Compound  Space group  Case  Theory  Remark  Electron affinity [eV]  lab value
KOH·4H2O  P2_1/c  (010) surface, terminated by H over H and O, from the bulk band edges  hybrid DFT (HSE06)  -  0.17  -
marokite (CaMn2O4)  -  (100) surface, terminated by Ca over O and Mn2O3, from the bulk band edges  hybrid DFT (HSE06)  -  0.48  -
Hf2Pd2InBi  I-42d  (101) surface, ending in HfBi over Pd and HfIn, from the bulk band edges  hybrid DFT (HSE06)  -  3.66  -
Bi2Cu2O2TeSe  P4mm  (101) surface, ending in Bi over Cu, from the bulk band edges  hybrid DFT (HSE06)  -  3.39  -
CuNiV4O12  C2  (100) surface, ending in 4 O over 2 V and O, from the bulk band edges  r2SCAN+U  -  7.21  -
double perovskite Ba2MgMoO6  -  (100) surface, terminated by half a layer of Ba over O, from the bulk band edges  DFT (r2SCAN)  -  1.76  -
15R-ZnS  -  (11-20) surface, terminated by ZnS over ZnS, from the bulk band edges  hybrid DFT (HSE06)  -  3.32  ZnS (cubic, F-43m): electron affinity = 3.9 eV (298 K)
C14H28Cu2O20  P-1  (010) surface, ending in H (out of HO) over H, H (out of H2O), HO (out of H2O), O (out of HO) and H, from the bulk band edges  r2SCAN+rVV10  -  3.98  -
SmBS3  Pna21  (100) surface, ending in half a plane of S over Sm, B, S, S, S, S, B, Sm and 2 S, from the bulk band edges  hybrid DFT (HSE06)  4f levels left out  3.28  -
Ca2FeO3Cl  P4/nmm  (102) surface, terminated by half a layer of Cl over O, Fe, Ca, O, O, Cl, Ca, Ca, half a layer of Cl and O, from the bulk band edges  r2SCAN+U  -  3.14  -
layered perovskite Ca3Ti2O7  -  (100) surface, terminated by O over Ca, from the bulk band edges  DFT (r2SCAN)  -  1.72  -
GeVTe6  C2/m  (100) surface, ending in 2 Te over 2 Te and Te, from the bulk band edges  hybrid DFT (HSE06)  -  4.42  -